[r²SCAN] CaLa2RuC4 (space group C2/m): V/N = 16.9 A^3/atom